When an In atom (bonded to 6 O; 3.88 Å from the defect) at an O vacancy with one H 3.3 Å away (charge -1; as H on metal; the missing O was bonded to 3 In; the metals nearest to the vacant site are In at 1.4 Å, In at 1.9 Å, In at 2.3 Å, In at 3.1 Å and In at 3.8 Å) in a-In2O3 is calculated with LAK on r²SCAN geometries (remark: such values missed their lab check, which had only other elements; a learned potential made the glass; metals trap two of the electrons, and in HSE06 such forms are almost never as stable as charge +1; the sign means little, as η is near 1), the ¹¹⁵In nuclear quadrupole coupling constant (C_Q) is 152 MHz.